Simulation summary

Calculations on skutterudite cobalt triphosphide with r2SCAN+rVV10 yield a ΔHf of -0.5 eV/atom. In experiments on it, the formation enthalpy is -64 kcal/mol (298 K).
Calculations on CsCoO2 (Pna2_1, #33) (double counting: following, kelvin: 600) with PBEsol+DMFT at 600 K, paramagnetic yield a paramagnetic DMFT band gap of 2.1 eV, a largest persistent on-site moment along one axis in the paramagnetic DMFT solution of 3.6 μ_B and a max. local √⟨m_z²⟩ (DMFT) of 3.66 μ_B.
Calculations on Tl2GeTe3 (Pnma, #62) with r2SCAN+rVV10 yield a bulk modulus B of 23 GPa.
Calculations on NiMn2FeO6 (R3, #146) with r²SCAN yield a maximum local magnetic moment of 3.81 μ_B, a saturation magnetization of 0.00 T and an energy change from FM to the most stable non-FM ordering of -160 meV per magnetic atom.
Calculations on YAuO2 (P6_3/mmc, #194) with DD-r2SCANH with spin-orbit coupling yield a calculated band gap of 4.0 eV.
Calculations on RaBaI3 (Cmc2_1, #36) with r2SCAN+rVV10 yield an average volume per atom of 46 Å³/atom.
Calculations on Ac3NS3 (P63/m) with r²SCAN yield a density of 5.97 g cm⁻³, a decomposition energy (negative if stable) of 124 meV/atom and a crystal binding energy relative to isolated atoms of 5.62 eV/atom.
Calculations on La2Eu2C2Cl5 (Immm, #71) with r2SCAN+rVV10 yield a ΔHf of -2.0 eV/atom.
With r²SCAN, we obtain for the (21-31) face of Be2TiO4 (R-3, #148) a specific surface energy of 1.1 J m-2.
Calculations on Zr5Sn3N (P6_3/mcm, #193) with r²SCAN yield a net magnetization of 0.0 Bohr magnetons per atom.
Calculations on V3O5 (trivanadium pentoxide) (Cm, #8) with r2SCAN+U yield a ΔHf of -2.5 eV/atom. Experiment gives V3O5 (P2/c) a formation enthalpy of -1933 kJ/mol (298 K).
Calculations on YGeTe3 (R-3, #148) with HSE yield a calculated band gap of 1.4 eV.
With r2SCAN+rVV10, we obtain for ThNTe (P4/nmm, #129) a maximum local magnetic moment of 0.37 μ_B, a saturation magnetization of 0.00 T, a magnitude of the spin polarisation P at the Fermi energy of 0.0 % and an energy change from FM to the most stable non-FM ordering of -9 meV per magnetic atom.
Calculations on GdMg3 (Fm-3m, #225) with r²SCAN yield a ΔHf of -0.1 eV/atom.
Calculations on GdBO3 (gadolinium borate) (Pm-3m, #221) with r²SCAN yield a ΔHf of -2.4 eV/atom.
Calculations on Cr2OCl2 (C2/m) with r2SCAN+rVV10 yield a net magnetization of 0.0 Bohr magnetons per atom.
Calculations on Cs2PbBrF5 (I4mm, #107) with r2SCAN+rVV10 yield a net magnetization of 0.0 Bohr magnetons per atom.
Calculations on VSO4 (Cmcm) with r²SCAN yield a density of 3.56 g cm⁻³ and a crystal binding energy relative to isolated atoms of 4.97 eV/atom.
With r²SCAN, we obtain for Mn4Si (I4/m, #87) an average volume per atom of 13 Å³/atom.
Calculations on HgPtSe3 (P-31c, #163) with r2SCAN+rVV10 yield a density of 9.10 g cm⁻³, a decomposition energy (negative if stable) of 58 meV/atom and a crystal binding energy relative to isolated atoms of 3.30 eV/atom.
With r²SCAN, we obtain for RbBaPaZrO6 (P4/nmm, #129) a ΔHf of -3.4 eV/atom.
Calculations on Eu2Pd5AuH (Ima2, #46) with r²SCAN yield an average volume per atom of 17 Å³/atom.
Calculations on PbMn2O6 (Fdd2, #43) with a learned potential, which relaxed it where DFT didn't yield a MLIP-relaxed volume of 12.30 Å³/atom, a MLIP formation energy of the MLIP-relaxed structure of -1.387 eV/atom and an energy above hull (E_hull) from relaxation with only a machine learning interatomic potential of 179 meV/atom.
Calculations on PbAl2S4 (Cccm, #66) with r2SCAN+rVV10 yield an average volume per atom of 23 Å³/atom.
With r2SCAN+U+rVV10, we obtain for Li4VI6F (Cm, #8) a ΔHf of -1.3 eV/atom.
Calculations on TlTiCl3 (Cmcm, #63) with r2SCAN+U+rVV10 yield an average volume per atom of 25 Å³/atom.
Calculations on TaO2Cl (tantalum dioxychloride) (Cmcm, #63) with r2SCAN+rVV10 yield a ΔHf of -2.7 eV/atom.
Calculations on TeO3 (tellurium trioxide) (R-3c, #167) with diffusion Monte Carlo on cohesion (with LDA's fixed nodes) yield a DMC atomization energy per atom of 3.26 eV/atom.
With HSE, we obtain for Rb2Pb2S3 (C2/c, #15) a calculated band gap of 2.5 eV.
Calculations on K2Hg2PtCl8 (C2/m, #12) with r2SCAN+rVV10 yield a net magnetization of 0.0 Bohr magnetons per atom.
With HSE06+D3, we obtain for TiSeS (P3m1, #156) an average volume per atom of 19 Å³/atom.
With HSE, we obtain for CaBe2AsP (P-3m1, #164) a calculated minimum vertical gap between the valence and conduction bands of 2.04 eV.